Calculated properties

Task: estimate the r2SCAN result for AcHF4 in Cmcm.
Answer: energy above the convex hull 67 meV atom⁻¹, cohesive energy per atom 5.12 eV per atom, theoretical density 5.25 g/cm3 and formation energy with SOC -3.551 eV per atom